Calculated properties

crystal & case & method & shortest Ti–O bond length to the ligand's phosphoryl O atoms [Å] & longest Ti–O bond to the ligand's phosphoryl groups [Å] & shortest titanium–water bond length [Å] & longest Ti–water bond distance [Å] \\
\hline
[Ti(C$_2$H$_6$O$_7$P$_2$)(H$_2$O)$_4$]+ in aqueous media & octahedral, doublet, ligand bound by 2 phosphoryl O, protonated at alcohol O and phosphoryl O ×2; ligand, in any protonation state: 1-hydroxyethane-1,1-diphosphonate & B3LYP-D4/C-PCM with no outer waters & 1.913 & 2.034 & 2.081 & 2.137 \\